DFT results

Task: estimate the detailed balance with unit sticking on rev-vdW-DF2 result for adsorbed Al(CH₃)₂F on Mo(111) (remark: this method missed its lab check on binding energies).
Answer: log10 of the desorption rate constant in s⁻¹ (200 °C) -13.0, log10 of the desorption rate constant in s⁻¹ (300 °C) -7.5 and log10 of the desorption rate constant in s⁻¹ (400 °C) -3.7